## Li4FeH6 (space group R-3c)
DFT (r2SCAN) results
energy separation ΔE to the next valence band: 0.00 eV

## KLaO2 (space group R-3m)
DFT (r2SCAN) results
energy separation ΔE to the next valence band: 0.00 eV

## beta-Sr2SiO4 (space group P2_1/c)
DFT (r2SCAN) results
energy separation ΔE to the next valence band: 0.00 eV

## CsGeAsCl6 (space group P312)
r2SCAN+rVV10 results
energy separation ΔE to the next valence band: 0.40 eV

## ZnGa2TeS3 (space group P1)
DFT (r2SCAN) results
energy separation ΔE to the next valence band: 0.28 eV

## Li2RuH6 (space group Immm)
DFT (r2SCAN) results
energy separation ΔE to the next valence band: 0.46 eV

## CaNb2N4 (space group Cmcm)
DFT (r2SCAN) results
energy separation ΔE to the next valence band: 0.37 eV

## KLiO (space group Pnma)
DFT (r2SCAN) results
energy separation ΔE to the next valence band: 0.00 eV

## Tl2CaP2O6 (space group R-3m)
DFT (r2SCAN) results
energy separation ΔE to the next valence band: 0.79 eV

## Sr2Ta2O7 (space group Cmcm)
DFT (r2SCAN) results
energy separation ΔE to the next valence band: 0.04 eV

## Ba4CuNb3O12 (space group Im-3m)
DFT (r2SCAN) results
energy separation ΔE to the next valence band: 0.00 eV

## Tl2ZnGeSe4 (space group I-42m)
r2SCAN+rVV10 results
energy separation ΔE to the next valence band: 0.74 eV

## antiperovskite Ca3PbO
DFT (r2SCAN) results
energy separation ΔE to the next valence band: 0.00 eV

## Na10SrSi12 (space group I-43m)
DFT (r2SCAN) results
energy separation ΔE to the next valence band: 0.00 eV

## HfTi2Ni4Sb4 (space group I-42m)
DFT (r2SCAN) results
energy separation ΔE to the next valence band: 0.00 eV

## Rb2TiSe3 (space group P-1)
r2SCAN+rVV10 results
energy separation ΔE to the next valence band: 0.08 eV

## Pb3CdF8 (space group Pm-3m)
DFT (r2SCAN) results
energy separation ΔE to the next valence band: 0.00 eV

## Li(H2Se)(SeH) (space group C2/m)
r2SCAN+rVV10 results
energy separation ΔE to the next valence band: 0.00 eV

## hexagonal BaBr2
r2SCAN+rVV10 results
energy separation ΔE to the next valence band: 0.00 eV

## HgCd2F6 (space group P42/mnm)
DFT (r2SCAN) results
energy separation ΔE to the next valence band: 0.00 eV

## Sr3Ce2HfN6 (space group C2/m)
DFT (r2SCAN) results
energy separation ΔE to the next valence band: 0.04 eV

## K2Ge(OH)6 (space group R-3)
DFT (r2SCAN) results
energy separation ΔE to the next valence band: 0.00 eV

## Hg4CdAs2I4 (space group P2_1)
r2SCAN+rVV10 results
energy separation ΔE to the next valence band: 0.00 eV

## SrAuScTe3 (space group P2_1/m)
r2SCAN+rVV10 results
energy separation ΔE to the next valence band: 0.30 eV

## NaTaS3 (space group C2/c)
DFT (r2SCAN) results
energy separation ΔE to the next valence band: 0.00 eV

## Na3Tl3MgCl8 (space group R-3m)
r2SCAN+rVV10 results
energy separation ΔE to the next valence band: 0.29 eV

## Cs5AgO2Te (space group P4/mmm)
r2SCAN+rVV10 results
energy separation ΔE to the next valence band: 0.00 eV

## Cs2ThBr6 (space group Fm-3m)
r2SCAN+rVV10 results
energy separation ΔE to the next valence band: 0.00 eV

## Sr2Mg3F10 (space group C2/m)
DFT (r2SCAN) results
energy separation ΔE to the next valence band: 0.00 eV

## Tl2TaSCl5 (space group I4mm)
r2SCAN+rVV10 results
energy separation ΔE to the next valence band: 0.01 eV

## SrCeN2 (space group R-3m)
DFT (r2SCAN) results
energy separation ΔE to the next valence band: 0.00 eV

## Tl3PO3S (space group P6_3)
r2SCAN+rVV10 results
energy separation ΔE to the next valence band: 0.07 eV